Calculated properties

| formula | symmetry | functional | C44 [GPa] | Hill-averaged Poisson ratio |
|---|---|---|---|---|
| hexagonal AsBGaN | P-6m2, hexagonal | rev-vdW-DF2 | 6.42 | 0.252 |